DFT results

According to rev-vdW-DF2, a 2D form of ScGe$_2$SbS$_5$ [P3m1, #156] (2-layer stack) (remark: doubtful) has an electron affinity of 6.62 eV.

At the LDA level, a 2D form of Tl$_2$O shows an ionization energy of 4.94 eV.

According to MACE-MPA-0 (machine-learned potential), a (11-20)-oriented GaIn$_3$As$_4$ surface [R3m, #160] (4.3 Å thick film) has a surface energy of 0.41 J/m2.

According to MEAM (force field), the (11-20) surface of FePd [R-3m] (4.1 Å film) has a surface energy of 2.00 J/m2.

At the MACE-MPA-0 (machine-learned potential) level, a (10-10)-oriented AgZn$_2$ surface [P6$_3$/mmc, #194] (4.4 Å thick film) shows a surface energy of 0.72 J/m2.

At the r²SCAN level, a neutral Se-on-Ga antisite (next to 1 Al, 2 S and 1 Se) in a sheet of AlGa5Se3S3 (36-atom cell) shows a net spin moment of the cell of 1 μB and a largest spin moment on one atom of 0.142 μB.

According to vdW-DF-cx, the (110) surface of Li4SrN2 [I41/amd] (5.4 Å film) has an ionization energy of 2.37 eV.

At the r²SCAN level, a 2D form of Sb$_4$SeTe$_5$ [C2/m, #12] (2-layer stack) shows an ionization energy of 4.86 eV.